DFT results

According to PBEsol on r2SCAN geometries, a Fe_Ti center in Ti (space group P63/mmc) (remark: not checked against measurements) has an E_sol(Fe) vs. bulk Fe of 0.49 eV. At the DD-PBE0 on r2SCAN geometries level, an extra Ru atom in amorphous CaMgSi2O6 (charge +3, Fermi level at mid-gap, mean over cells' lowest sites) (remark: not checked against measurements; a learned potential made the glass) shows a dissolution energy with respect to a free Ru atom of -2.77 eV. According to r2SCAN+rVV10 on r2SCAN geometries, iridium interstitial in amorphous Zn2SiO4 (charge q = +2, EF − E_VBM = Eg/2, mean of the per-cell minimum-energy sites) (remark: not checked against measurements; a learned potential made the glass) has a solution energy with bulk iridium as the reference state of 2.11 eV and a dissolution energy with respect to a free Ir atom of -5.47 eV. At the PBE0-D3(BJ) on r2SCAN+rVV10 geometries level, one Ne atom in amorphous Ga2O3 (at one cell's lowest site, centred 2.28 Å from the nearest atom of the undisturbed glass, closest contact Ne to O 2.46 Å) (remark: not checked against measurements; a learned potential made the glass; bonds of the glass change) shows an incorporation energy relative to the isolated gas species (negative if bound) of 0.54 eV.